{"compound": "clean Cu(111)", "system": "reaction Si(NCO)4 → Si(NCO)3* + NCO* at a full inhibitor layer of aniline (bound by aniline → C6H6N* + ½ H2; 5.4 per nm²), 1.48 nm² cell, gas at 10 Pa", "method": "transition-state theory on r²SCAN+rVV10", "remark": "not checked against measurements; a surface atom is drawn up, over an unknown barrier; from a constrained structure, not a true saddle; its electronic state is in doubt; with estimated vibrations", "log10(A / s⁻¹) for the reaction from the adsorbed state at 250 °C": 11.8, "log k (base 10, k in s⁻¹) for the surface reaction from the adsorbed state at 250 °C": -21.3}
{"compound": "clean Ru(0001)", "system": "reaction [C4H9S]* + HfCp2Me2 → Me* + [C4H9S]Hf(C5H5)2Me (HfCp2Me2 = bis(cyclopentadienyl)dimethylhafnium) at a full inhibitor layer of butanethiol (bound by BuSH → C4H9S* + ½ H2; 5.7 per nm²), 1.57 nm² cell, gas at 10 Pa", "method": "transition-state theory on r²SCAN+rVV10", "remark": "not checked against measurements; an inhibitor lifts off the surface, over an unknown barrier; from a constrained structure, not a true saddle; with estimated vibrations", "log10(A / s⁻¹) for the reaction from the adsorbed state at 250 °C": 10.6, "log k (base 10, k in s⁻¹) for the surface reaction from the adsorbed state at 250 °C": -51.2}